With HSE03, we obtain for MnFe2Pt9 (space group P4/mmm) (remark: not the ground state) a near-Fermi-level density of states (DOS, window half-width ≈ 0.4 eV) of 0.422 states/eV per atom, a spin polarization near the Fermi level of 4.35 % and a largest local magnetic moment (spin contribution) of 4.348 Bohr magnetons.